{"formula": "Mo3Ti4", "sg": "R-3m, No. 166", "xc": "SevenNet-0 (machine-learned potential)", "E_f [eV/atom]": -0.3}
{"formula": "Co2Pt7", "sg": "P-31m", "xc": "LDA", "E_f [eV/atom]": 0.0}
{"formula": "SrHOBr", "sg": "P63mc, No. 186", "xc": "PBEsol", "E_f [eV/atom]": -2.1}
{"formula": "Y2RuZnC", "sg": "P4/mmm", "xc": "PBEsol", "E_f [eV/atom]": -0.4}
{"formula": "TaS2 (tantalum(IV) sulfide)", "sg": "R-3m, No. 166", "xc": "BEEF-vdW", "E_f [eV/atom]": -1.1, "expt.": "TaS2 (hexagonal): formation enthalpy -354 kJ/mol (298 K)"}
{"formula": "SnZn2PbTe4", "sg": "Pmmm, No. 47", "xc": "PBEsol", "E_f [eV/atom]": -0.2}
{"formula": "FeRbCs2F6", "sg": "I4/m, No. 87", "xc": "HSE06", "remark": "doubtful: it includes the strain energy of another functional's geometry", "E_f [eV/atom]": -2.9}
{"formula": "Ba6InAu", "sg": "I4/mmm", "xc": "r2SCAN-L", "remark": "doubtful: it includes the strain energy of another functional's geometry", "E_f [eV/atom]": -0.3}
{"formula": "ordered Sn0.125Ge0.8125Si0.0625", "sg": "P3m1, No. 156", "xc": "PET-OMat-S (machine-learned potential)", "E_f [eV/atom]": 0.0}
{"formula": "CuAg2SiSTe3", "sg": "Cm, No. 8", "xc": "PBEsol", "E_f [eV/atom]": -0.1}
{"formula": "In4Pt3IrSr2", "sg": "P-4m2, No. 115", "xc": "r2SCAN+SOC", "E_f [eV/atom]": -0.7}
{"formula": "Pd3Cu5Co", "sg": "Imm2, No. 44", "xc": "SevenNet-0 (machine-learned potential)", "E_f [eV/atom]": 0.0}